{"compound": "zinc-blende ZnTe", "system": "zinc vacancies, -2 charge state, 1 × 10²⁰ defects per cm³, at 300 K within the relaxation time approximation, excluding scattering by free carriers", "method": "r2SCAN + T-matrix and Boltzmann transport", "remark": "this method missed its lab check on dopants that give free carriers; the defect's scattering is probably a little low; a lower structure may have been missed; this charge state may not be the stable one", "phonon frequency (below which 50% of the heat is carried) [THz]": 0.89, "phonon mean free path (below which 50% of the heat is carried) [nm]": 290}
{"compound": "zinc-blende GaSb", "space_group": "F-43m", "system": "Ga-site Y, neutral, off-site Y, vacancy–interstitial-like, defect concentration 1×10²⁰ cm⁻³, 300 K, RTA", "method": "r2SCAN + T-matrix and Boltzmann transport", "remark": "this method missed its lab check", "phonon frequency (below which 50% of the heat is carried) [THz]": 0.77, "phonon mean free path (below which 50% of the heat is carried) [nm]": 410}
{"compound": "GaInZnO4", "space_group": "R3m", "system": "Zn-site Ag, ordered model, q = +1, n_def = 1×10²⁰ cm⁻³, T = 300 K, BTE-RTA without phonon-carrier scattering", "method": "HSE06 (partly with r2SCAN force constants) + T-matrix and Boltzmann transport", "remark": "the same calculation in r2SCAN missed its lab check on dopants that give free carriers; the defect's scattering is probably a little low; the real, disordered material conducts heat much less well", "phonon frequency (below which 50% of the heat is carried) [THz]": 1.3, "phonon mean free path (below which 50% of the heat is carried) [nm]": 190}
{"compound": "zinc-blende GaAs", "space_group": "F-43m", "system": "interstitial Ta, charge +2, 3 unpaired electrons, no free-carrier scattering, 1e20 defects/cm³, 300 K, relaxation-time approximation", "method": "r2SCAN + T-matrix and Boltzmann transport", "remark": "this method missed its lab check on dopants that give free carriers; the defect's scattering is probably a little low; leaves out scattering by the defect's spin or reorientation", "phonon frequency (below which 50% of the heat is carried) [THz]": 1.4, "phonon mean free path (below which 50% of the heat is carried) [nm]": 150}